Calculated properties

Q: What does r2SCAN give for YHfN2 (R-3m)?
A: The net magnetic moment μ is 0.00 Bohr magnetons per atom.

Task: estimate the r2SCAN result for Mg6GaGe2 (P-62m).
Answer: net magnetic moment μ 0.00 Bohr magnetons per atom

Q: What does PBEsol give for DyRhZn2 (Fm-3m) (remark: 4f moments left out)?
A: The net magnetic moment μ is 0.00 Bohr magnetons per atom.

Q: What does r2SCAN+rVV10 give for Ag8TlSe (Cmcm)?
A: The net magnetic moment μ is 0.00 Bohr magnetons per atom.

Task: estimate the r2SCAN result for the lutetium scandium oxide LuScO3 (No. 148).
Answer: net magnetic moment μ 0.00 Bohr magnetons per atom

Task: estimate the r2SCAN result for the magnesium zinc arsenide MgZn2As2 (No. 164).
Answer: net magnetic moment μ 0.00 Bohr magnetons per atom

Task: estimate the HSE06+D3 result for GeSbSe (No. 52).
Answer: net magnetic moment μ 0.00 Bohr magnetons per atom

Task: estimate the r2SCAN+rVV10 result for PtSnSe (Pca21).
Answer: net magnetic moment μ 0.00 Bohr magnetons per atom

Task: estimate the r2SCAN result for Sc3S4 (Cmmm).
Answer: net magnetic moment μ 0.00 Bohr magnetons per atom

Q: What does r2SCAN+rVV10 give for TeSe (P4/nmm)?
A: The net magnetic moment μ is 0.00 Bohr magnetons per atom.

Q: What does r2SCAN+U give for the zirconium tungsten oxide ZrW3O8 (No. 156)?
A: The net magnetic moment μ is 0.00 Bohr magnetons per atom.

Task: estimate the HSE06 result for NaMgCdAlTe4 (No. 82).
Answer: net magnetic moment μ 0.00 Bohr magnetons per atom

Task: estimate the r2SCAN+U result for TiNbO4 (Pc).
Answer: net magnetic moment μ 0.00 Bohr magnetons per atom

Q: What does r2SCAN+U give for Ag2Co2In(PO4)3 (No. 15)?
A: The net magnetic moment μ is 0.00 Bohr magnetons per atom.

Task: estimate the r2SCAN result for BaSr3In5Ga3Ge15 (No. 146).
Answer: net magnetic moment μ 0.00 Bohr magnetons per atom

Q: What does r2SCAN give for the molybdenum oxide MoO3 (No. 197)?
A: The net magnetic moment μ is 0.00 Bohr magnetons per atom.

Task: estimate the r2SCAN result for the osmium rhodium silicide Os7RhSi8 (No. 146).
Answer: net magnetic moment μ 0.06 Bohr magnetons per atom

Task: estimate the r2SCAN result for the molybdenum boride Mo3B2 (No. 127).
Answer: net magnetic moment μ 0.00 Bohr magnetons per atom

Task: estimate the PBEsol result for the barium cerium technetium oxide Ba2CeTcO6 (No. 225).
Answer: net magnetic moment μ 0.00 Bohr magnetons per atom

Q: What does rev-vdW-DF2 give for BeH2 (Cmce)?
A: The net magnetic moment μ is 0.00 Bohr magnetons per atom.

Q: What does r2SCAN give for Ag3HgNbO4 (P1)?
A: The net magnetic moment μ is 0.00 Bohr magnetons per atom.

Q: What does r2SCAN give for CuGaSi2As4 (No. 82)?
A: The net magnetic moment μ is 0.00 Bohr magnetons per atom.

Task: estimate the r2SCANh result for the lanthanum platinum antimonide LaPtSb (No. 216).
Answer: net magnetic moment μ 0.00 Bohr magnetons per atom

Q: What does r2SCAN give for the iridium indium germanide Ir3In3Ge4 (No. 229)?
A: The net magnetic moment μ is 0.00 Bohr magnetons per atom.

Q: What does r2SCAN give for Na2Ni2Co3AlO12 (No. 157) (remark: the magnetic order is undecided)?
A: The net magnetic moment μ is 0.10 Bohr magnetons per atom.

Q: What does r2SCAN+rVV10 give for the lanthanum bismuth telluride La3Bi2Te3 (No. 139)?
A: The net magnetic moment μ is 0.00 Bohr magnetons per atom.

Task: estimate the r2SCAN+rVV10 result for the neodymium aluminum oxide NdAlO3 (No. 167) (remark: 4f moments left out).
Answer: net magnetic moment μ 0.00 Bohr magnetons per atom

Q: What does r2SCAN give for HgMo6S8 Chevrel phase?
A: The net magnetic moment μ is 0.00 Bohr magnetons per atom.

Q: What does r2SCAN give for the calcium nitride CaN4 (No. 62)?
A: The net magnetic moment μ is 0.00 Bohr magnetons per atom.

Q: What does r2SCAN give for the sodium lanthanum indium selenide NaLa3In2Se8 (No. 36)?
A: The net magnetic moment μ is 0.00 Bohr magnetons per atom.

Task: estimate the r2SCAN result for the tungsten rhenium carbide W2ReC3 (No. 187).
Answer: net magnetic moment μ 0.00 Bohr magnetons per atom

Q: What does r2SCAN+rVV10 give for CsRbAgTaTe4 (No. 2)?
A: The net magnetic moment μ is 0.00 Bohr magnetons per atom.